{"formula": "Ca adatom on a free-standing 1T-HfS2 monolayer containing a single top-layer S vacancy", "case": "where the adatom comes to rest from above, 2D periodic sheet model with 47 atoms", "xc": "HSE06+rVV10 on r2SCAN+rVV10 geometries", "remark": "the spin state depends on the k-mesh", "highest occupied molecular orbital (HOMO) energy with respect to the vacuum on the atom's side of the sheet [eV]": -4.24, "E_LUMO − E_vac (atom side) [eV]": -3.96}